DFT results

Formula, Case, Theory, Remark, E_act (adsorbed reactants → TS) [eV], ΔETS (vs. separated reactants) [eV], "Activation barrier for the reverse reaction, starting from the adsorbed products [eV]", Effective barrier with desorption included (largest climb from any state to a later one along the reaction path) [eV]
α-cristobalite SiO2(101) slab with 4.9 single Si–OH groups per square nanometer of surface, "reaction O-Pd(acac)* + H2 → O-PdH* + Hacac (co-reactant's ligand exchange; following O-H* + Pd(acac)2 → O-Pd(acac)* + Hacac; the grafted Pd is bonded to one O and one OH of the surface), 1.63 nm² surface cell", r2SCAN+rVV10, this method missed its lab check on barriers, 1.11, 1.02, 0.85, 1.30